Calculations on the reaction C6H6 → C6H5* + H* (by C-H scission) on bare (0001) face of ruthenium (A = 1.01 nm² per cell) with r2SCAN+rVV10 yield a Bader charge of the reacting Ru atom at the transition state of 0.10 e, a Bader charge of the reacting C atom at the transition state of -0.23 e and a Bader charge of the reacting H atom at the transition state of -0.05 e.
Calculations on the reaction O-Ru(C5H5)(CO)2* + H2O → O-Ru(OH)(CO)2* + CpH (co-reactant's ligand exchange; following O-H* + RuCpEt(CO)2 → O-Ru(C5H5)(CO)2* + C2H6; the grafted Ru is bonded to one O of the surface) on α-cristobalite SiO2(101) with 4.9 single Si-OH groups per nm² (A = 1.63 nm² per surface cell) with r2SCAN+rVV10 yield a Bader charge of the reacting Ru atom at the transition state of 1.23 e, a Bader charge of the reacting O atom at the transition state of -1.14 e and a Bader charge of the reacting H atom at the transition state of 0.40 e.